According to transition-state theory on r²SCAN+rVV10, MoCl5 adsorbed on a full inhibitor layer of trichloro(propyl)silane (bound by Si(nPr)Cl3 → SiC3H7* + 3 Cl*; 1.3 per nm²) on bare W(110) (1.48 nm² cell, gas at 10 Pa) (remark: not checked against measurements; the inhibitors move aside, over an unknown barrier; with estimated vibrations) has a log10 of the equilibrium fractional coverage by the intact molecule at 400 °C, ignoring reactions of 0.0.